Computed values

formula, system, functional, remark, result
reaction Cu(acac)* + H* → Cu* + Hacac* on Al/Cu-terminated η2-CuAl(001) (axes b < c < a), "Hacac: acetylacetone (enol), acac: acetylacetonate", harmonic transition-state theory on rev-vdW-DF2, "this method missed its lab check on barriers; the saddle is only one stage's, and another may be higher; DFT didn't follow the whole path", "log10 k_fwd (s⁻¹ per site, unit coverages) at 200 °C -3.7; log10 k_fwd (s⁻¹ per site, unit coverages) at 300 °C -0.8; log10 k_fwd (s⁻¹ per site, unit coverages) at 400 °C 1.2; log10 of the backward rate constant in site⁻¹ s⁻¹ at 300 °C and unit coverages 2.8"
RuO3(OH)* dissociation into RuO3* and OH* on the Al/Ru-terminated RuAl(110) surface, -, harmonic transition-state theory on r2SCAN+rVV10//rev-vdW-DF2, the same calculation in rev-vdW-DF2 missed its lab check on barriers; the slab's lower magnetic state isn't used; further bonds break past the saddle, "200 °C forward rate constant, log10(k/s⁻¹) 11.5; 300 °C forward rate constant, log10(k/s⁻¹) 11.7; 400 °C forward rate constant, log10(k/s⁻¹) 11.9; log10 of the backward rate constant in site⁻¹ s⁻¹ at 300 °C and unit coverages 9.9"
HCN* → CH* + N* on the Mo/Si-terminated (110) surface of tetragonal MoSi2, -, harmonic transition-state theory on rev-vdW-DF2, this method missed its lab check on barriers, "200 °C forward rate constant, log10(k/s⁻¹) -0.2; 300 °C forward rate constant, log10(k/s⁻¹) 2.2; 400 °C forward rate constant, log10(k/s⁻¹) 4.0; log10 of the backward rate constant in site⁻¹ s⁻¹ at 300 °C and unit coverages -9.0; log10 of the reaction probability per gas-surface collision at 300 °C 0.0"
reaction Ru(CH2CHCHCH2)(PhEt)* → Ru(cyclo[C(CH2CH2)CHCHCHCHCH])(CH2CHCHCH2)* + H* on Ru(10-15) precovered with 11.8 H per nm², "1.69 nm² cell, PhEt: ethylbenzene", harmonic transition-state theory on rev-vdW-DF2, "this method missed its lab check on clean surfaces' barriers; an adsorbate's ring lies on the surface, and has nearly left its metal; may be too fast, as any rise to the separated fragments isn't counted", "200 °C forward rate constant, log10(k/s⁻¹) 1.0; 300 °C forward rate constant, log10(k/s⁻¹) 2.9; 400 °C forward rate constant, log10(k/s⁻¹) 4.2"